Pd3NiSi2Ge2 (Pm) by optB88-vdW (remark: doubtful: it includes the strain energy of another functional's geometry) → ΔE_mix vs. Pm Pd3NiGe4 and Pm Pd3NiSi4 13.83 meV/atom